formula & case & method & minimum O-Mo distance between adsorbate O and surface Mo [Å] & maximum adsorption-induced C–O bond length change [Å] & maximum adsorption-induced O–H bond length change [Å] & largest Δd(C-C) on adsorption [Å] \\
\hline
iPrOH adsorbed on Mo(110), with half a layer of O in threefold hollows (2×1) & coverage 0.89 per nm², intact & r2SCAN+rVV10 & 2.35 & 0.056 & 0.013 & -0.010 \\